## AlInSb₂ (P3m1)
r2SCAN results
volume per atom: 32 Å3/atom

## B2 AlIr
LDA results
volume per atom: 13 Å3/atom